First-principles data

Task: estimate the DFT (r2SCAN) result for the asymmetric 33.3° tilt grain boundary about [111], (-1 7 -6)/(-2 3 -1) in fcc Ir.
Answer: excess volume per area 0.36 Å and shortest Ir-Ir distance 2.45 Å

Task: estimate the DFT (r2SCAN) result for the asymmetric 35.4° grain boundary (1 -4 1)/(-11 -4 5) (Σ27) in CsCl-type RhAl.
Answer: excess volume per area 0.46 Å, shortest Al-Al distance 2.65 Å, shortest Al-Rh distance 2.33 Å and shortest Rh-Rh distance 2.70 Å

Task: estimate the DFT (r2SCAN) result for the asymmetric 46.4° grain boundary (12 -11 5)/(16 -3 -5) (Σ29) in L12 Al3Sc.
Answer: excess volume per area 0.43 Å, shortest Al-Al distance 2.52 Å, shortest Al-Sc distance 2.65 Å and shortest Sc-Sc distance 2.97 Å

Q: What does DFT (r2SCAN) give for the planar fault in OsAl (CsCl prototype, starting configuration 1/2[1 -1 1](1 1 0) APB, resulting shift ≈ [0.65 -0.65 0.5]) (remark: it slid to another displacement vector as it relaxed)?
A: The excess volume per area is 0.17 Å, the shortest Al-Al distance is 2.89 Å, the shortest Al-Os distance is 2.54 Å and the shortest Os-Os distance is 2.64 Å.

Q: What does DFT (r2SCAN) give for the (1 2 0)/(-1 5 0) asymmetric boundary (θ = 60°) in the C54 phase of TiSi2 (lattice parameters ordered a < b < c)?
A: The excess volume per area is -0.04 Å, the shortest Si-Si distance is 2.39 Å, the shortest Si-Ti distance is 2.45 Å and the shortest Ti-Ti distance is 2.80 Å.

Task: estimate the DFT (r2SCAN) result for the asymmetric 43.2° grain boundary (5 -8 4)/(-10 -2 1) (Σ35) in fcc Cu.
Answer: excess volume per area 0.31 Å and shortest Cu-Cu distance 2.28 Å

Q: What does DFT (r2SCAN) give for the 47-degree asymmetric boundary joining the (-1 0 1) and (0 0 -1) faces of two MnP-type NiSi grains (remark: may depend on the cell's size)?
A: The excess volume per area is 0.10 Å, the shortest Si-Si distance is 2.31 Å, the shortest Si-Ni distance is 2.20 Å and the shortest Ni-Ni distance is 2.49 Å.

Task: estimate the DFT (r2SCAN) result for the asymmetric 48.9° grain boundary (1 -4 0)/(-10 -2 7) (Σ51) in CsCl-type NiAl.
Answer: excess volume per area 0.41 Å, shortest Al-Al distance 2.49 Å, shortest Al-Ni distance 2.27 Å and shortest Ni-Ni distance 2.31 Å

Task: estimate the DFT (r2SCAN) result for the 83° (1 0 -1)/(-3 3 -2) asymmetric grain boundary in C11b WSi2.
Answer: excess volume per area 0.24 Å, shortest Si-Si distance 2.34 Å, shortest Si-W distance 2.45 Å and shortest W-W distance 3.00 Å

Q: What does DFT (r2SCAN) give for the asymmetric 48.2° grain boundary (5 -7 1)/(-1 -1 1) (Σ15) in CsCl-type IrAl?
A: The excess volume per area is 0.49 Å, the shortest Al-Al distance is 2.65 Å, the shortest Al-Ir distance is 2.36 Å and the shortest Ir-Ir distance is 2.57 Å.

Q: What does DFT (r2SCAN) give for the asymmetric 61.9° grain boundary (1 -5 5)/(-7 -1 1) (Σ17) in fcc Au?
A: The excess volume per area is 0.22 Å and the shortest Au-Au distance is 2.76 Å.

Q: What does DFT (r2SCAN) give for the asymmetric 61.9° grain boundary (1 -5 5)/(-7 -1 1) (Σ17) in fcc Al?
A: The excess volume per area is 0.36 Å and the shortest Al-Al distance is 2.68 Å.